Compound & System & Method & Remark & Electron Fermi energy referenced to the conduction band edge [eV] \\
\hline
MgZnO2 (Pmc21) with Ga on 3.12% of the Zn sites (6.6×10²⁰ cm⁻³) & ordered alloy, periodic array of neutral dopants, at the undoped r2SCAN lattice, no spin-orbit coupling & TASK on r2SCAN geometries & not checked against measurements & 0.685 \\